When the (001) surface of RbHgSbSe3 (P21/c) (8.4 Å film) is calculated with PET-OMAD-S (machine-learned potential), the E_surf is 0.21 J/m2. We ran vdW-DF3-opt2 on the (001) surface of Cu2HfS2Se (C2/m) (13.3 Å film) (remark: doubtful: it includes the strain energy of another functional's geometry) and found that its E_surf is 0.53 J/m2. We ran HSE06 on the neutral B_i defect in tetragonal Pd2Au (I4/mmm) (cell size N_atoms = 27) and found that its density of states within about 0.4 eV of the Fermi energy is 0.559 states/eV per atom. When tetragonal In2GeSTe2 (I4mm) is calculated with PBEsol, the theoretical energy band gap is 0.00 eV. We ran r2SCAN on a neutral Cd vacancy (site 3 of 3) in Cd3Zn4S4Se3 (R3m) (42-atom cell, from the pure elements) and found that its ΔEf is 3.98 eV. When tetragonal V2Ir3Al (P4/mmm) is calculated with optB88-vdW, the density of states within about 0.4 eV of the Fermi energy is 0.781 states/eV per atom. We ran HSE06 on V3C2 (R-3c) and found that its density of states within about 0.2 eV of the Fermi energy is 0.478 states/eV per atom. We ran AM05 on trigonal In3Al2GaSb6 (P31m) (remark: doubtful: it includes the strain energy of another functional's geometry) and found that its ΔE_mix vs. P3m1 InGaSb2 and P3m1 InAlSb2 is 1.604 meV/atom. We ran r2SCAN on the neutral Yb_Ni defect in cubic YbNiSb (F-43m) (cell size N_atoms = 24) (remark: 4f moments left out) and found that its density of states within about 0.4 eV of the Fermi energy is 0.779 states/eV per atom, its spin polarization near the Fermi level is -2.14 %, its cell spin magnetic moment is 0.275 Bohr magnetons and its maximum spin magnetic moment on a single atom is 0.031 Bohr magnetons. When hexagonal TaNbV2N4 (P-6m2) is calculated with r2SCAN, the density of states within about 0.4 eV of the Fermi energy is 0.288 states/eV per atom. We ran PBEsol+D3 on B substituting for C (site 2 of 2) in 4H-SiC (P63mc) (1 in 16) (remark: doubtful) and found that its substitutional energy is 2.01 eV. When the (001) tetragonal GeSiO4 surface (P-421m) (film 11.2 angstroms in thickness) is calculated with r2SCAN, the ionization potential is 6.69 eV. We ran WC on tetragonal Ti5Cu2Ni (I4/mmm) (remark: doubtful: the average over energy may be far from the value at the Fermi level itself, and can even change the other way) and found that its density of states within about 0.4 eV of the Fermi energy is 1.535 states/eV per atom. When the (111) surface of Hf6Zr2N (Fm-3m) (10.3 Å film) is calculated with HSE06 (remark: doubtful: it includes the strain energy of another functional's geometry), the E_surf is 1.88 J/m2. When the (001) tetragonal Nb5Se4 surface (I4/m) (film 5.1 angstroms in thickness) is calculated with r2SCAN, the E_surf is 1.32 J/m2. We ran rVV10 on monoclinic CoTeBr (C2/m) and found that its theoretical energy band gap is 0.31 eV. We ran HSE06 on an atomically thin sheet of HfSn2S6 and found that its EA is 5.58 eV. As measured, bulk ZnO (P63mc) has a band gap of 3.35 eV (300 K). When the (110) surface of ZnO (I4/m) (17.4 Å film) is calculated with r2SCAN, the theoretical energy band gap is 1.69 eV. We ran PBEsol on the Hf_Sn defect in L12 Ni3Sn (Pm-3m) (1/8 substitution) and found that its density of states within about 0.4 eV of the Fermi energy is 0.799 states/eV per atom. When the (11-20) hexagonal Co3Ni2Ag surface (P-6m2) (film 3.8 angstroms in thickness) is calculated with PBEsol, the work function φ is 4.48 eV. When the Ge_As defect in cubic Ga4As3Bi (P-43m) (1/12 substitution) is calculated with HSE06, the theoretical electronic gap between occupied and empty levels is 0.000 eV. We ran PBEsol on tetragonal Fe4Co3Ni9 (P-4m2) and found that its C13 is 184.7 GPa, its C33 is 314.9 GPa, its C44 is 162.7 GPa, its maximum spin magnetic moment on a single atom is 2.863 Bohr magnetons and its isotropic Poisson ratio (VRH) is 0.288. We ran HSE06 on the (11-20) rhombohedral La3ZnN surface (R-3c) (film 7.0 angstroms in thickness) and found that its density of states within about 0.2 eV of the Fermi energy is 0.478 states/eV per atom. We ran HSE06 on the neutral V_Te defect (site 1 of 2) in triclinic Sc6GeAs2Te3 (P-1) (cell size N_atoms = 36) and found that its density of states within about 0.4 eV of the Fermi energy is 0.342 states/eV per atom. When the neutral V_S defect (next to 1 Bi and 2 Sb) in a sheet of Bi2Sb2S3Te3 (cell size N_atoms = 20) is calculated with r2SCAN, the vertical height h between the lowest and highest atoms is 7.497 Å, the avg. 1NN radial relaxation around the defect (+ outward, − inward) is -0.059 Å and the largest displacement of a host atom is 0.239 Å. We ran MACE-MPA-0 (machine-learned potential) on monoclinic ScNbO4 (C2/c) and found that its volume is 11.5 Å³/atom. We ran PBEsol on the O_N defect (next to 4 B) in orthorhombic AlBN2 (C222) (biaxially strained by +3% in the (110) plane ({100} in cubic notation), substituted fraction 1/16) (remark: doubtful) and found that its cell spin magnetic moment is 0.088 Bohr magnetons and its maximum spin magnetic moment on a single atom is 0.001 Bohr magnetons. We ran WC on Sn substituting for Ga in CuGaBr4 (I-4) (20% Sn) and found that its cell spin magnetic moment is 0.982 Bohr magnetons and its maximum spin magnetic moment on a single atom is 0.134 Bohr magnetons. When the (010) orthorhombic FeCo3Pd3 surface (Imm2) (film 8.9 angstroms in thickness) is calculated with HSE06, the work function φ is 4.34 eV. We ran optB88-vdW on a neutral C vacancy (next to 3 Nb and 3 W) in Nb2WAlC2 (P63mc) (48-atom cell) and found that its density of states within about 0.4 eV of the Fermi energy is 0.387 states/eV per atom. We ran PBEsol on the (100) tetragonal Hf2In4Ga surface (P4/mbm) (film 5.0 angstroms in thickness) and found that its E_surf is 1.27 J/m2. When a neutral Zr vacancy in ZrGaAl2 (P4/mmm) (32-atom cell) is calculated with r2SCAN, the density of states within about 0.4 eV of the Fermi energy is 0.329 states/eV per atom.